1. InSe₂Ta₄Te₆ (Imm2): HSE theoretical minimum direct band gap 0.75 eV
2. C₆H₆N₂O₃ (P-1): HSE theoretical minimum direct band gap 4.46 eV, bandgap calculated with spin–orbit coupling (SOC) 4.40 eV
3. Ag₅F₈Sc (C2): HSE theoretical minimum direct band gap 2.85 eV, bandgap calculated with spin–orbit coupling (SOC) 2.72 eV
4. F₂₄Fe₃Pb₈ (P-1): r2SCAN+U theoretical minimum direct band gap 2.78 eV, bandgap calculated with spin–orbit coupling (SOC) 0.94 eV
5. CoH₆K₂Li (P-3m1): HSE theoretical minimum direct band gap 4.54 eV, bandgap calculated with spin–orbit coupling (SOC) 4.48 eV
6. MnIn2IO8 (Cmmm): HSE theoretical minimum direct band gap 2.61 eV, bandgap calculated with spin–orbit coupling (SOC) 2.46 eV
7. V2O4F (Cc): r2SCAN+U theoretical minimum direct band gap 1.40 eV
8. weberite-type Ag2NiCrF7 (Imma): HSE theoretical minimum direct band gap 3.52 eV
9. CaFeH₈Mg₂ (P-3m1): r²SCAN theoretical minimum direct band gap 2.55 eV
10. Cs₂LiSb₂Ti (Ibam): HSE theoretical minimum direct band gap 1.34 eV, bandgap calculated with spin–orbit coupling (SOC) 1.34 eV
11. P₂Pd₃S₂Se₆ (P-3m1): HSE theoretical minimum direct band gap 2.19 eV, bandgap calculated with spin–orbit coupling (SOC) 2.04 eV
12. AgF₆Tl₂Zn (I4/mmm): HSE theoretical minimum direct band gap 2.31 eV, bandgap calculated with spin–orbit coupling (SOC) 2.12 eV
13. K₂MgNpSe₄ (P2/m): HSE theoretical minimum direct band gap 2.38 eV
14. Cr₃O₁₂Ti₂ (Pbcn): r2SCAN+U theoretical minimum direct band gap 0.94 eV
15. ordered K₂ZnGe₀.₅Si₀.₅ (Amm2): HSE theoretical minimum direct band gap 1.06 eV, bandgap calculated with spin–orbit coupling (SOC) 0.74 eV
16. B₂CoInO₆ (R-3): HSE theoretical minimum direct band gap 4.37 eV, bandgap calculated with spin–orbit coupling (SOC) 4.34 eV